Simulation summary

Q: What does DFT (LDA) give for GaN, layered hexagonal, buckling suppressed by constraint, cation-site dopants Ca (8.33%) and Ti (8.33%) (in-plane lattice fixed to that of wurtzite (0001) at +2% biaxial strain, one Ga40Ca4Ti4N48 special quasirandom structure) (remark: not checked against measurements)?
A: The a is 3.276 angstrom and the lattice parameter c is 4.729 angstrom.

Task: estimate the DFT (r2SCAN) result for Pca2₁ Hf0.5Zr0.5O2:C (3.12% anion-site substitution, 3.12% of O sites vacant for charge compensation) (fully relaxed, single Hf16Zr16C2O60 SQS) (remark: not checked against measurements).
Answer: a 5.241 angstrom, b lattice parameter 5.076 angstrom and lattice parameter c 5.100 angstrom